Simulation summary

| formula | symmetry | system | experimental value | method | remark | enthalpy of formation [eV atom⁻¹] |
|---|---|---|---|---|---|---|
| cubic TiMoCo4 | F-43m | - | - | LAK | doubtful: it includes the strain energy of another functional's geometry | 0.3 |
| trigonal Ge2Sc2Se5 | P-3m1 | - | - | r2SCAN+rVV10 | - | -1.1 |
| rhombohedral ordered In0.25Ga0.75As0.5Sb0.5 | R3m | - | - | LDA | - | -0.2 |
| AuScZn2 | Fm-3m | - | - | PBEsol+SOC | doubtful: it includes the strain energy of another functional's geometry | -0.5 |
| orthorhombic Ga2AlPAs2 | Imm2 | - | - | MACE-MPA-0 (machine-learned potential) | - | -0.4 |
| monoclinic PbTiTa2Se8 | Cm | - | - | PBE | doubtful: it includes the strain energy of another functional's geometry | -0.6 |
| orthorhombic In3P2As | Imm2 | - | - | PBE+D3 | doubtful: it includes the strain energy of another functional's geometry | -0.3 |
| monoclinic Ti2GeO6 | C2 | - | - | PBE | - | -2.5 |
| monoclinic VTaNbC3 | C2/m | C2/m order with 67% unlike pairs | - | r2SCAN | - | -0.6 |
| Ga3AlAs4 | Cm | - | - | PBE | doubtful: it includes the strain energy of another functional's geometry | -0.3 |
| tetragonal ordered PbZr0.5Ti0.5O3 | P4/mmm | - | - | PBE | - | -2.3 |
| trigonal TaW2MoS8 | P3m1 | - | - | TPSS | doubtful: it includes the strain energy of another functional's geometry | -0.9 |
| hexagonal SiO2 | P6_322 | - | SiO2 (crII): formation enthalpy -910.7 kJ/mol (298.15 K, crystalline, low-temperature phase) | PBEsol | - | -2.8 |
| orthorhombic GaAlNBi | Pmm2 | - | - | PBE | - | -0.1 |
| orthorhombic YSc3InN5 | Cmcm | - | - | r2SCAN+rVV10 | doubtful: it includes the strain energy of another functional's geometry | -1.7 |
| trigonal SbGaN2 | P3m1 | - | - | vdW-DF2 | - | 0.2 |
| trigonal ordered GeS1.5Se0.5 | P3m1 | - | - | r2SCAN+rVV10 | doubtful: it includes the strain energy of another functional's geometry | -0.3 |
| Sn2GeO3 | P-6m2 | - | - | PBE | doubtful: it includes the strain energy of another functional's geometry | -0.7 |
| hexagonal Al3Ta3N8 | P-6 | - | - | r2SCAN | doubtful: it includes the strain energy of another functional's geometry | -1.3 |
| tetragonal Cr2CoB | I-4 | - | - | PBE | - | -0.2 |
| trigonal CsCuVO4 | P31c | - | - | PBE+U | - | -1.9 |
| rhombohedral ordered MgSn0.5Ge0.5O3 | R3 | - | - | r2SCAN | - | -2.3 |
| GaS | - | freestanding sheet | - | MS2 | - | -0.7 |
| monoclinic HfTi2N3 | P2/m | - | - | r2SCAN+SOC | - | -1.9 |